First-principles data

WTaSe₂Te₂ (P3m1), point defect Bi_Se (next to 3 W), sublattice concentration 1/8
functional: optB88-vdW
remark: doubtful
DOS within ~0.4 eV of E_F: 0.520 states/eV per atom

NiPtAl₁₄ (Cmmm)
functional: PBEsol
DOS within ~0.4 eV of E_F: 0.356 states/eV per atom
polycrystalline shear modulus in the Voigt-Reuss-Hill approximation: 51.93 GPa
E_VRH: 133.7 GPa
maximum zone-centre vibrational frequency of the computational cell: 387.4 cm-1
energy relative to the composition-weighted average of NiAl₇ and PtAl₇ in their C2/m forms: 1.487 meV per atom

Mn₂Al₅ (P4/mbm)
functional: PBE
DOS within ~0.4 eV of E_F: 0.497 states/eV per atom
spin polarisation in the vicinity of the Fermi level: -23.34 %
highest spin moment of any atom: 1.986 Bohr magnetons

RuNiAgAl₂ (I4mm)
functional: r2SCAN
DOS within ~0.4 eV of E_F: 0.463 states/eV per atom

HfTi₂N₃ (I4/mmm)
functional: rSCAN
DOS within ~0.4 eV of E_F: 0.379 states/eV per atom

MgNiH₂ (P4/mmm), point defect V_H[0], 32-atom supercell, +1% in-plane biaxial strain, (001)-oriented in the ordered crystal's frame
functional: vdW-DF-cx
DOS within ~0.4 eV of E_F: 0.174 states/eV per atom

Ta₂NbC₃ (P3̄m1), point defect Ti_Nb, sublattice concentration 1/4
functional: PBE
DOS within ~0.4 eV of E_F: 0.333 states/eV per atom

TaTiMo₁₀ (I4/mmm)
functional: TPSS
DOS within ~0.4 eV of E_F: 0.576 states/eV per atom

TiMo3CN3 (P3m1)
functional: r2SCAN
DOS within ~0.4 eV of E_F: 0.334 states/eV per atom

HfZrC2 (Pmmn)
functional: PBE
DOS within ~0.4 eV of E_F: 0.144 states/eV per atom

K (Im3̄m)
functional: LDA (VWN)
DOS within ~0.4 eV of E_F: 0.756 states/eV per atom

cementite-type Pd₃P, point defect As_P, sublattice concentration 1/8
functional: r2SCAN
DOS within ~0.4 eV of E_F: 0.352 states/eV per atom

fcc Cu, point defect Li_Cu, sublattice concentration 1/27
functional: r2SCAN
DOS within ~0.4 eV of E_F: 0.276 states/eV per atom

NbMoS₂Se₂ (P3m1), point defect I_S (next to 3 Mo), biaxial ε_∥ = -0.8% on (0001), doping level 1/8
functional: LDA
DOS within ~0.4 eV of E_F: 0.355 states/eV per atom

Ir7Pt (P-1), Ga substituting for Pt, 1 in 4
functional: r2SCAN
DOS within ~0.4 eV of E_F: 0.926 states/eV per atom

Ge₃Si₂C (P3m1), point defect Sb_Si (next to 4 Ge), sublattice concentration 1/8
functional: AM05
DOS within ~0.4 eV of E_F: 0.157 states/eV per atom

TiTaGe2Si2 (C2), Hf substituting for Ta, 1 in 6
functional: PBE
DOS within ~0.4 eV of E_F: 0.292 states/eV per atom

Ac (Fm-3m), Cs substituting for Ac, 6.25% Cs
functional: LDA
DOS within ~0.4 eV of E_F: 1.471 states/eV per atom

IrRuRh₃NiAl₆ (Fmmm)
functional: optB86b-vdW
DOS within ~0.4 eV of E_F: 0.295 states/eV per atom

TaInS₂ (P3m1), point defect O_S, sublattice concentration 1/18
functional: PBEsol
DOS within ~0.4 eV of E_F: 0.354 states/eV per atom

Ti₈C₅ (R3̄m), point defect V_C[0] (site 3 of 3), 26-atom supercell
functional: r2SCAN
DOS within ~0.4 eV of E_F: 0.541 states/eV per atom

Ag3Au3Sn2 (P-6m2), In substituting for Sn (site 2 of 2), 1 in 6
functional: PBEsol
remark: doubtful
DOS within ~0.4 eV of E_F: 0.278 states/eV per atom

CaAl2Si2 (P-3m1)
functional: LDA
DOS within ~0.4 eV of E_F: 0.157 states/eV per atom

TiTa2NbC4 (P2/m), neutral Ti vacancy, 32-atom cell
functional: rSCAN
DOS within ~0.4 eV of E_F: 0.262 states/eV per atom

PtPd₅GeSi₂ (P1), point defect V_Si[0] (next to 8 Pd and 1 Pt), 27-atom supercell
functional: r2SCAN
DOS within ~0.4 eV of E_F: 0.333 states/eV per atom

TaW3S8, sheet
functional: PBE
DOS within ~0.4 eV of E_F: 0.290 states/eV per atom

CaGa₂Sb₂ (R3̄m)
functional: LAK
DOS within ~0.4 eV of E_F: 0.045 states/eV per atom

FePtPd2Ni4 (P4mm)
functional: r2SCAN
DOS within ~0.4 eV of E_F: 0.912 states/eV per atom
spin polarisation in the vicinity of the Fermi level: -62.69 %
highest spin moment of any atom: 3.264 Bohr magnetons

Nb2Cr2CN (P4mm)
functional: r2SCAN
DOS within ~0.4 eV of E_F: 0.421 states/eV per atom

B2 AlRh (Pm-3m), Zn substituting for Al, 1 in 16
functional: PBE
remark: doubtful
DOS within ~0.4 eV of E_F: 0.258 states/eV per atom

Al3N2As (Imm2), neutral As-on-N antisite, 30-atom cell
functional: PBE+D3(BJ)
DOS within ~0.4 eV of E_F: 0.131 states/eV per atom

ThAu₂Al₂ (P4/nmm), point defect La_Th, x_La = 25%
functional: r²SCAN+D3(BJ)-ATM
remark: doubtful
DOS within ~0.4 eV of E_F: 0.391 states/eV per atom